davemaoite (calcium metasilicate) in Pm-3m, no. 221 (+3% (110) biaxial strain) was studied in optPBE-vdW, where its lowest optical phonon frequency at Γ (imaginary shown as negative) equals 161.9 cm⁻¹.